Calculated properties

elementary step MoF5* → MoF4* + F* on the Si termination of tetragonal MoSi2(112) at 5.6 nm⁻² I precoverage, supercell area of 1.24 nm² by harmonic transition-state theory on rev-vdW-DF2 (remark: this method missed its lab check on clean surfaces' barriers; the surface itself rearranges; the layer rearranges into a higher form than its reference, and a lower one may exist; the search may have missed a lower arrangement of the layer; may be too fast, as any rise to the separated fragments isn't counted; further bonds break past the saddle) → log10 of the forward rate constant in s⁻¹ at 200 °C 6.0, log10 of the forward rate constant in s⁻¹ at 300 °C 7.0, log10 of the forward rate constant in s⁻¹ at 400 °C 7.6, log10 of the reactive sticking probability at 300 °C, assuming no blocking by the layer -2.7
fluorine-terminated m-ZrO2(-111) with a F surface density of 18.0 nm⁻², reaction Zr* + 4 F* + 3 H(Me2amd)(g) → Zr vacancy + ZrF(Me2amd)3(g) + 3 HF(g) (Me2amd = N,N'-dimethylacetamidinate) at a top Zr atom (originally bonded to 6 F; already out on the surface, 6.4 Å from its lattice site), on a reconstructed surface, cell area 1.33 nm² by HSE06-D3(BJ)//r²SCAN+rVV10 (remark: r2SCAN+rVV10 missed its lab check on which materials etch; the surface has many rebuilt forms, and lower ones may exist; the surface is metastable, as it has a lower form) → overall ΔE per removed atom 3.76 eV
amorphous In-Ga oxide (In:Ga = 1:2), O atom (bonded to 3 Ga; 3.61 Å from the defect) at interstitial H (charge -1; as a hydroxyl; nearest metals Ga at 2.3 Å, Ga at 2.5 Å, Ga at 2.5 Å, Ga at 2.6 Å and In at 3.0 Å) by HSE06 on r²SCAN geometries (remark: such values missed their lab check; a learned potential made the glass; metals trap two of the electrons, and in HSE06 such forms are almost never as stable as charge +1; includes a lasting rearrangement of the glass) → ¹⁷O quadrupole coupling constant (C_Q) 4.73 MHz
alpha-Al2O3 (space group R-3c), Ge on Al's site next to Hf on Al's site, in its lowest form at each charge by HSE06 (remark: not checked against measurements) → defect relaxation volume in charge state -1 at EF = E_VBM 23.4 Å³, Ω_rel for q = -1 with EF at the conduction-band minimum 15.2 Å³
CuAu-I ordered In0.5Ga0.5As (space group P-4m2), substitutional Ir impurity at the Ga site, alternating In and Ga (001) planes (real alloy largely random), charge state +2 by r2SCAN (remark: such values missed their lab check; one k-point can split like atoms by about 0.3 eV) → mean initial-state As 3d binding energy shift of 4 atoms at 2.4 Å from the defect centre, relative to the pristine crystal 0.85 eV
ordered ZnSe0.25S0.75 (space group P-43m), substitutional vanadium impurity at the Zn site, chemically ordered alloy, elemental reservoirs (Δμi = 0 for all species) by rev-vdW-DF2 with HSE06 band edges (remark: not checked against measurements) → formation energy for EF in the middle of the band gap 0.95 eV, stable charge state q at midgap EF 1 e
bare W(110), C atom (in C5H7CuO2; bonded to H and 2 C, and to 2 W of the surface) of the adsorbed product of the step Cu(acac)2 → Cu(acac)* + acac*, coverage 0.88 per nm² by RPBE ΔSCF on r²SCAN+rVV10 geometries (remark: its lab check passed, but had no case like this; the product may have lower forms) → C 1s core-level binding energy relative to EF (calibrated against one experimental peak) 284.46 eV
Si vacancy with added 2 H near the interface of HfO2/SiO2 on Si(001), in the silicon, 3.0 Å away from interface 1 with SiO2, top (001) face by HSE06 (remark: one site in one model; not checked against measurements) → binding energy (positive if bound) relative to 2 separate atoms of interstitial H 6.5 Å into the Si (Fermi level at the CBM of Si) 3.88 eV